* Ta2NbAsP2 in Amm2, -2% uniaxial strain along [001]: HSE06 lowest Γ-point phonon frequency excluding acoustic modes (imaginary reported as negative) 141.9 1/cm
* In2Si2S3O3 in P1, +2% uniaxial strain along [001], other dimensions held: HSE06 lowest Γ-point phonon frequency excluding acoustic modes (imaginary reported as negative) 57.32 1/cm